Calculated properties

Q: What does SOGGA11 give for Pd1 V5 (Cmmm)?
A: The volume is 14.3 Å³/atom.

Q: What does r2SCAN+rVV10 give for Se4 Ta5 V1 (Cmmm)?
A: The volume is 18.8 Å³/atom.

Task: estimate the r2SCAN+SOC result for Al2 As2 Cs2 S1 (C2/m) (at 4 GPa).
Answer: volume 26.6 Å³/atom

Q: What does SevenNet-l3i5 (machine-learned potential) give for ordered Hg0.25Zn0.75Se0.25Te0.75 (Pmm2)?
A: The volume is 29.6 Å³/atom.